First-principles data

r2SCAN gives a (001) slab of Sn2Ag2Sr (I4/mmm) (outermost layer half a plane of Sr, subsurface Sn) a surface energy of 0.90 J/m2.
r2SCAN predicts that the (001) surface of SrCu9Sn4 (I4/mcm) (ending in half a plane of Sr over 2 Cu) has a surface energy of 0.86 J/m2.
r2SCAN gives the (113) surface of CuMg9O10 (C2/m) (ending in CuMg9O10 over CuMg9O10) a surface energy of 0.98 J/m2.
r2SCAN gives a (010) slab of Sc3Sb2Se (Immm) (outermost layer Sc3Sb2Se, subsurface Sc3Sb2Se) a surface energy of 0.54 J/m2.